Calculated properties

Sc(Hf)-Al(Hf) in HfZrO₄ (No. 7) (polar orthorhombic phase, Hf and Zr in alternate (001) planes, charge -1, spin 1/2, about C1 symmetry, nucleus: O with 1 Sc at 2.04 Å, 1 Zr at 2.11 Å and 1 Hf at 2.16 Å, 2.81 Å from the atom with the most spin) was studied in HSE06 (remark: this charge is never the stable one), where its a_iso(¹⁷O) equals -7.94 MHz, its anisotropic part b of the ¹⁷O hyperfine interaction (A∥ = a_iso + 2b) equals -6.05 MHz, its CQ(¹⁷O) equals 1.46 MHz, its asymmetry parameter η equals 0.51, its net unpaired spin inside the atomic Voronoi polyhedron equals 0.034 electrons and its atomic s spin population ρs (PAW sphere) equals 0.001 electrons.
A Ru(Al) center in corundum (Al₂O₃) (charge +2, spin 3/2, about C3 symmetry, nucleus: O with 1 Ru at 1.89 Å and 3 Al at 1.91 to 2.06 Å, 1.89 Å from the atom with the most spin, mean of 3 alike) was studied in DD-PBE0 on HSE06 geometries, where its a_iso(¹⁷O) equals -5.83 MHz, its anisotropic part b of the ¹⁷O hyperfine interaction (A∥ = a_iso + 2b) equals 5.68 MHz, its CQ(¹⁷O) equals -3.81 MHz and its net unpaired spin inside the atomic Voronoi polyhedron equals 0.174 electrons.
Within DD-PBE0 on HSE06 geometries, V(O)-Si(Hf) in hafnon (HfSiO₄) (charge -1, spin 1/2, about C1 symmetry, nucleus: O with 2 Si at 1.65 to 1.75 Å and 1 Hf at 2.35 Å, 1.75 Å from the atom with the most spin) is found to have an a_iso(¹⁷O) of -76.8 MHz, an anisotropic part b of the ¹⁷O hyperfine interaction (A∥ = a_iso + 2b) of -7.95 MHz, a CQ(¹⁷O) of -5.04 MHz and a net unpaired spin inside the atomic Voronoi polyhedron of 0.051 electrons.
Within r²SCAN on HSE06 geometries, C on O's site next to S on O's site in monoclinic HfO2 (P21/c) (charge -1, spin 1/2, on the O site with 4 Hf at a mean 2.20 Å and the O site with 3 Hf at a mean 2.08 Å, about C1 symmetry, nucleus: O with 4 Hf at 2.12 to 2.31 Å, 2.76 Å from the atom with the most spin) (remark: this charge is never the stable one; in a test radical the isotropic part was over 25% off the all-electron value) is found to have an a_iso(¹⁷O) of -5.37 MHz and an anisotropic part b of the ¹⁷O hyperfine interaction (A∥ = a_iso + 2b) of -2.10 MHz.
Within r²SCAN on HSE06 geometries, V(O)-B(Mg) in MgO (charge 0, spin 1/2, about Cs symmetry, nucleus: O with 1 B at 1.50 Å and 5 Mg at 2.09 to 2.40 Å, 1.5 Å from the atom with the most spin, mean of 2 alike) (remark: in a test radical the isotropic part was over 25% off the all-electron value) is found to have an a_iso(¹⁷O) of -22.5 MHz and an anisotropic part b of the ¹⁷O hyperfine interaction (A∥ = a_iso + 2b) of -6.41 MHz.
Within DD-PBE0 on HSE06 geometries, a Nb(Zr) center in monoclinic ZrO₂ (No. 14) (charge 0, spin 1/2, about C1 symmetry, nucleus: O with 3 Zr at 2.16 to 2.28 Å and 1 Nb at 2.17 Å, 2.17 Å from the atom with the most spin) is found to have an a_iso(¹⁷O) of 1.50 MHz, an anisotropic part b of the ¹⁷O hyperfine interaction (A∥ = a_iso + 2b) of -3.74 MHz, a CQ(¹⁷O) of -1.12 MHz and a net unpaired spin inside the atomic Voronoi polyhedron of 0.033 electrons.
Within DD-PBE0 on HSE06 geometries, a K(Ga) center in β-Ga₂O₃ (No. 12) (charge +2, spin 2, on the Ga site with 4 O at a mean 1.84 Å, about C1 symmetry, nucleus: O with 2 Ga at 1.87 to 1.96 Å and 1 K at 2.36 Å, 3.69 Å from the atom with the most spin) (remark: a lower, rearranged state exists; the ground state is unsure) is found to have an a_iso(¹⁷O) of -15.3 MHz, an anisotropic part b of the ¹⁷O hyperfine interaction (A∥ = a_iso + 2b) of -31.3 MHz, a CQ(¹⁷O) of -13.2 MHz and a net unpaired spin inside the atomic Voronoi polyhedron of 0.824 electrons.
Within HSE06, a Tc(Ti) center in tetragonal SrTiO₃ (No. 140) (charge -1, spin 1, about C2h symmetry, nucleus: O with 1 Ti at 1.93 Å, 1 Tc at 1.98 Å and 2 Sr at 2.68 to 2.69 Å, 1.98 Å from the atom with the most spin, mean of 2 alike) (remark: some of the distortion may be the host's own) is found to have an a_iso(¹⁷O) of 0.55 MHz, an anisotropic part b of the ¹⁷O hyperfine interaction (A∥ = a_iso + 2b) of 3.27 MHz, a CQ(¹⁷O) of -2.37 MHz, an asymmetry parameter η of 0.00, a net unpaired spin inside the atomic Voronoi polyhedron of 0.095 electrons and a p-projected spin magnetization within the atom's PAW sphere of 0.047 electrons.
An Ag(Sn) center in rutile SnO₂ (No. 136) (charge -1, spin 1, about D2h symmetry, nucleus: O with 2 Sn at 2.02 Å and 1 Ag at 2.12 Å, 2.12 Å from the atom with the most spin, mean of 2 alike) was studied in DD-PBE0 on HSE06 geometries, where its a_iso(¹⁷O) equals -47.8 MHz, its anisotropic part b of the ¹⁷O hyperfine interaction (A∥ = a_iso + 2b) equals -12.4 MHz, its CQ(¹⁷O) equals 7.48 MHz and its net unpaired spin inside the atomic Voronoi polyhedron equals 0.147 electrons.
A Te(O) center in ZnO (charge +1, spin 1/2, about C1 symmetry, nucleus: O with 4 Zn at 1.94 to 1.99 Å, 3.25 Å from the atom with the most spin) was studied in HSE06, where its a_iso(¹⁷O) equals -11.4 MHz, its anisotropic part b of the ¹⁷O hyperfine interaction (A∥ = a_iso + 2b) equals -6.80 MHz, its CQ(¹⁷O) equals -1.67 MHz, its asymmetry parameter η equals 0.64, its net unpaired spin inside the atomic Voronoi polyhedron equals 0.039 electrons and its atomic s spin population ρs (PAW sphere) equals 0.002 electrons.
Within DD-PBE0 on HSE06 geometries, Zr(Si)-S(O) in α-quartz SiO₂ (No. 154) (charge +1, spin 1/2, about C1 symmetry, nucleus: O with 2 Si at 1.60 to 1.62 Å, 3.05 Å from the atom with the most spin, the lower in isotropic coupling's size of 2 such) is found to have an a_iso(¹⁷O) of -2.44 MHz, an anisotropic part b of the ¹⁷O hyperfine interaction (A∥ = a_iso + 2b) of -1.83 MHz, a CQ(¹⁷O) of -5.17 MHz and a net unpaired spin inside the atomic Voronoi polyhedron of 0.010 electrons.